Q: What does r2SCAN+U give for NaCr<sub>2</sub>RhO<sub>8</sub> (sodium chromium rhodium oxide) [C2/m]?
A: The ΔE<sub>f</sub> is -1.64 eV atom⁻¹.

Task: estimate the r2SCAN result for Co3Ni [Pm-3m].
Answer: ΔE<sub>f</sub> -0.01 eV atom⁻¹

Task: estimate the r2SCAN+rVV10 result for CoIr<sub>2</sub>S<sub>4</sub> (cobalt iridium sulfide) [Fd-3m].
Answer: ΔE<sub>f</sub> -0.50 eV atom⁻¹

Task: estimate the HSE06 result for Hf<sub>2</sub>TiO<sub>3</sub> (hafnium titanium oxide) [P-62m].
Answer: ΔE<sub>f</sub> -2.61 eV atom⁻¹